Calculated properties

Q: What does r2SCAN give for LaNi4Rh (Cmmm)?
A: The mass per unit volume is 8.99 g/cm^3, the E_hull (compound itself excluded from the hull) is 6 meV per atom, the cohesive energy is 4.96 eV/atom and the DOS at the Fermi level is 0.77 per eV per atom.

Task: estimate the r²SCAN+D4 result for As2P12Se6 (P1).
Answer: mass per unit volume 3.22 g/cm^3 and E_hull (compound itself excluded from the hull) 34 meV per atom

Task: estimate the r²SCAN+rVV10 result for Sc3UZrS5 (R3m).
Answer: mass per unit volume 5.67 g/cm^3, E_hull (compound itself excluded from the hull) 68 meV per atom, cohesive energy 5.96 eV/atom and DOS at the Fermi level 0.62 per eV per atom

Q: What does r2SCAN give for Rh2MnSb (I4/mmm)?
A: The mass per unit volume is 10.38 g/cm^3, the cohesive energy is 4.66 eV/atom and the DOS at the Fermi level is 0.32 per eV per atom.

Task: estimate the r2SCAN result for TaCrGe (P-62m).
Answer: mass per unit volume 11.11 g/cm^3, E_hull (compound itself excluded from the hull) 12 meV per atom, cohesive energy 5.32 eV/atom and DOS at the Fermi level 0.59 per eV per atom

Task: estimate the r2SCAN result for TiMoBe4C4 (P6_3/mmc).
Answer: mass per unit volume 4.68 g/cm^3, cohesive energy 5.99 eV/atom and DOS at the Fermi level 0.08 per eV per atom

Q: What does r2SCAN give for NiCr2S4 (Fd-3m)?
A: The mass per unit volume is 4.11 g/cm^3, the cohesive energy is 4.24 eV/atom and the DOS at the Fermi level is 0.62 per eV per atom.

Q: What does r²SCAN+rVV10 give for HfClF3 (Fmmm)?
A: The mass per unit volume is 5.01 g/cm^3, the E_hull (compound itself excluded from the hull) is 100 meV per atom and the cohesive energy is 5.66 eV/atom.

Q: What does PBE give for MnHfTaO6 (P4_2nm)?
A: The mass per unit volume is 7.91 g/cm^3, the E_hull (compound itself excluded from the hull) is 47 meV per atom and the cohesive energy is 6.80 eV/atom.

Task: estimate the r²SCAN+rVV10 result for Mg3IBr5 (P31m).
Answer: mass per unit volume 3.94 g/cm^3, E_hull (compound itself excluded from the hull) 9 meV per atom and cohesive energy 3.21 eV/atom

Q: What does r²SCAN+rVV10 give for Mn5P2Se2 (P-3m1)?
A: The mass per unit volume is 5.20 g/cm^3, the E_hull (compound itself excluded from the hull) is 38 meV per atom and the cohesive energy is 4.01 eV/atom.

Task: estimate the r2SCAN result for Sc2Ni2AsP (Pmn2_1).
Answer: mass per unit volume 5.98 g/cm^3, E_hull (compound itself excluded from the hull) 3 meV per atom, cohesive energy 5.12 eV/atom and DOS at the Fermi level 0.05 per eV per atom